beta-gallium nitride
functional: HSEsol
theoretical smallest direct gap: 3.154 eV
measured: band gap 3.3 eV (zincblende, 0 K)